crystal & symmetry & case & theory & remark & formation energy [eV] \\
\hline
CuN$_3$C$_3$H$_4$Cl & P$\bar{1}$ & neutral Cu on the C site (site 1 of 3), relative to the pure elements, supercell of 24 atoms & PET-OMat-S+D3(BJ) (machine-learned potential) & - & 3.06 \\
Sr2Ga2Ge & C2/m & neutral Sr interstitial, 30-atom cell, from the pure elements & PBEsol & - & 1.69 \\
Mn$_3$NPt & P$\bar{4}$m2 & neutral interstitial O atom, relative to the pure elements, supercell of 40 atoms & r²SCAN+rVV10 & - & -0.67 \\
P$_3$Te$_4$Y$_8$Zn & R$\bar{3}$m & neutral P interstitial, relative to the pure elements, supercell of 32 atoms & r²SCAN-L & doubtful: it includes the strain energy of another functional's geometry & -0.90 \\
Al$_5$As$_3$BN$_3$ & P3m1 & neutral N vacancy (site 1 of 3), relative to the pure elements, supercell of 48 atoms & r2SCAN & - & 3.81 \\
HfPt3S3Se5 & Cm & neutral S vacancy (site 3 of 3), 24-atom cell, from the pure elements & MS0 & doubtful: it includes the strain energy of another functional's geometry & 1.84 \\
CrTi2NbN4 & R3m & neutral N vacancy (next to 6 Ti), 32-atom cell, from the pure elements & r²SCAN+rVV10 & doubtful: it includes the strain energy of another functional's geometry & 3.12 \\
AuCu$_4$Ga$_3$Y$_2$ & P$\bar{4}$m2 & neutral Ga vacancy (5-fold site), relative to the pure elements, supercell of 30 atoms & r²SCAN+SOC & doubtful: it includes the strain energy of another functional's geometry & 1.50 \\
Ge$_4$La$_2$RhRu$_3$ & P$\bar{4}$m2 & neutral Ge vacancy (next to 1 Ge, 2 Rh and 2 Ru), relative to the pure elements, supercell of 30 atoms & HSE06 & doubtful: it includes the strain energy of another functional's geometry & 4.16 \\
Ge$_4$Sc$_3$ & Cmcm & neutral Ge on the Sc site (8-fold site), in the scandium-rich limit, using a cell of 42 atoms & PBEsol & - & 4.71 \\
AlPS$_2$Se$_2$ & P222 & neutral Al vacancy (next to 4 S), relative to the pure elements, supercell of 24 atoms & LDA & doubtful: it includes the strain energy of another functional's geometry & 4.93 \\
BaSr & P63/mmc & neutral Sr-on-Ba antisite, 36-atom cell, Ba-rich & PET-OMAD-S (machine-learned potential) & - & -0.03 \\
Ir$_5$Ru & Cmmm & neutral Ir vacancy (site 1 of 3), in the ruthenium-rich limit, using a cell of 36 atoms & PBEsol & doubtful & 2.77 \\
ordered AlP$_{0.25}$As$_{0.5}$Sb$_{0.25}$ & Amm2 & neutral Al vacancy (next to 2 As and 2 P), relative to the pure elements, supercell of 32 atoms & r²SCAN+D3(BJ)-ATM & doubtful: it includes the strain energy of another functional's geometry & 4.58 \\
Mg3CdZn2Se6 & Cm & neutral Se vacancy (site 6 of 6), 36-atom cell, from the pure elements & LDA & doubtful: it includes the strain energy of another functional's geometry & 4.00 \\
Al$_3$Nb$_2$Rh & P6$_3$/mmc & neutral Nb on the Al site, relative to the pure elements, supercell of 36 atoms & r²SCAN-L & doubtful: it includes the strain energy of another functional's geometry & 1.35 \\
Sb$_3$Y$_5$ & P6$_3$/mcm & neutral Sb vacancy, in the antimony-rich limit, using a cell of 32 atoms & PET-OMAD-S (machine-learned potential) & - & 3.89 \\
AuInLaSr & F$\bar{4}$3m & neutral La on the In site, relative to the pure elements, supercell of 32 atoms & PET-OMAD-S (machine-learned potential) & - & 1.42 \\
Ni$_2$Zn$_3$Zr & P6/mmm & neutral Zr vacancy, relative to the pure elements, supercell of 36 atoms & PBEsol & - & 4.40 \\
Ca2Pt4Ga3Al & P-4m2 & neutral Ca vacancy, 30-atom cell, from the pure elements & rev-vdW-DF2 & doubtful: it includes the strain energy of another functional's geometry & 3.32 \\
MgO$_6$WZn$_2$ & R3 & neutral interstitial H atom, relative to the pure elements, supercell of 40 atoms & r2SCAN & doubtful & 0.85 \\
MnRhNiGa & F-43m & neutral Mn vacancy, 32-atom cell, from the pure elements & PBEsol & - & 0.95 \\
Se$_4$SnZn$_2$ & P$\bar{4}$2m & neutral Sn interstitial, relative to the pure elements, supercell of 28 atoms & LDA & doubtful: it includes the strain energy of another functional's geometry & 1.19 \\
Nb$_7$V & I4/mmm & neutral vanadium vacancy, in the vanadium-rich limit, using a cell of 32 atoms & PET-OMAD-S (machine-learned potential) & - & 2.38 \\